Calculated properties

| compound | system | method | remark | E_fin relative to the neutral passivated site and a separate hole at the GaAs VBM [eV] |
|---|---|---|---|---|
| dangling bond on an As atom bonded to two Ga and one Al, close to the interface of As-terminated GaAs(001) with Al₂O₃ | 1.0 Å into the GaAs from interface 2, the lower As-terminated (001) face of GaAs against Al2O3, total charge +1, reaction: among the atoms of As-H, a step that breaks As-H and forms As-H and As-As | HSE | one path at one site in one model; the atom ends bonded to another, not bare; not checked against measurements | -0.54 |